Simulation summary

Formula, Space group, Functional, Formation energy [eV per atom]
Ca3Ni8Rh, R-3m, r2SCAN meta-GGA, -0.16